## Rh (rhodium) (space group Fm-3m, no. 225), adsorbed atomic H on the (111) surface, H in an hcp site at the close-packed B-type step (triangular microfacet) of unreconstructed vicinal (332), coordinated to 1 step-edge Rh and 2 terrace Rh, terrace width 12.3 Å, one H per 8.0 Å of step
RPBE on rescaled PBEsol geometries results
remark: not checked against measurements
E − E(most stable terrace site): 0.08 eV